Calculated properties

r2SCAN+U predicts that AgMoF₆ in P1̄ (remark: the magnetic order is undecided) has a site magnetic moment (max.) of 0.54 Bohr magnetons, a magnetization of 0.09 T and an E(lowest non-FM order) − E(FM) of 0.0 meV per magnetic atom.